Calculated properties

- WRuIrCo (Pmmm, orthorhombic), uniaxial strain ∥ [100]: +1.5%, transverse dimensions constant: revPBE electronic DOS in a window of about ±0.2 eV centered on the Fermi energy 0.531 states/eV per atom, average electron speed at the Fermi level 4.651 10⁵ m/s
- CuSiSb2 (P4/mmm): rSCAN (remark: doubtful) average electron speed at the Fermi level 10.41 10⁵ m/s